When Fe3RuS8 [P2/m] is calculated with r²SCAN+rVV10, the ΔH_f is -0.59 eV per atom.
When cubic strontium titanium trioxide is calculated with r2SCAN, the ΔH_f is -3.45 eV per atom. Measurements on it find a formation enthalpy of -398.9 kcal/mol.
We ran r²SCAN+rVV10 on rhombohedral Ba3Pd2Cu2 [R-3m] and found that its ΔH_f is -0.31 eV per atom.
When MnFe4Co5 [P4/m] is calculated with r2SCAN, the ΔH_f is -0.24 eV per atom.
We ran rev-vdW-DF2 on trigonal PtHf5Sn6S24 [P-31m] and found that its ΔH_f is -0.90 eV per atom.
When trigonal CoMoTe4 [P3m1] is calculated with r²SCAN+rVV10, the ΔH_f is -0.21 eV per atom.
When monoclinic SnIF [P21] is calculated with r2SCAN, the ΔH_f is -1.45 eV per atom.
When Cs2RbSrSiS4Br [P21/c] is calculated with r2SCAN, the ΔH_f is -1.68 eV per atom.
When orthorhombic BaAg7Al [Imm2] is calculated with r2SCAN, the ΔH_f is -0.08 eV per atom.
When tetragonal IrPdIn2 [P4/mmm] is calculated with r²SCAN+rVV10, the ΔH_f is -0.36 eV per atom.
We ran r2SCAN on LiZn3 [P-3m1] and found that its ΔH_f is -0.14 eV per atom.
We ran r2SCAN on hexagonal La2Th3BSb3 [P63/mcm] and found that its ΔH_f is -0.97 eV per atom.